DFT results

hexagonal gallium nitride, (P$_\text{N}$–V$_\text{N}$) defect complex, charge 0, Cs symmetry, local vibrational mode: the 3rd highest of 3, in a phonon gap by r2SCAN -> kinetic energy distribution (KED) fraction for the P atom in the defect 0.75, fraction of the mode's kinetic energy on a Ga atom 2.23 Å from the defect's P atom 0.16, fraction of the mode's kinetic energy on a Ga atom 2.26 Å from the defect's P atom 0.06, angle of the mode eigenvector to the crystallographic c axis at the defect's phosphorus atom 49 degrees
zinc-blende InP (space group F-43m), O on P's site next to O on P's site, charge 0, C2v symmetry, local vibrational mode: the 4th highest of 5, shared by the defect's O and O by r2SCAN -> E$_{kin}$(atom)/E$_{kin}$(mode) for the other of the two O atoms in the defect 0.48, KE(O)/KE(mode) for one of the defect's two O atoms 0.39, angle between ⟨110⟩ and the displacement of the other of the two O atoms in the defect 1 degrees